DFT results

formula  system  method  remark  initial-state contribution to the Sr 3d XPS binding-energy shift from the pristine crystal, averaged over 8 atoms 3.4 Å from the defect centre [eV]  Ti 2p binding energy shift relative to defect-free bulk in the initial-state approximation (single atom 3.9 Å from the defect centre) [eV]  Ti 2p binding energy shift relative to defect-free bulk in the initial-state approximation (single atom 4.0 Å from the defect centre) [eV]
tetragonal strontium titanium trioxide  point defect Hf_Ti, charge 0  r²SCAN  such values missed their lab check, which had only other elements  0.05  -0.04  -0.05